C15 Fe1 Si16 (Cm, No. 8) (element: Fe) was studied in r²SCAN+U, where its mean r2SCAN linear-response U equals 6.09 eV.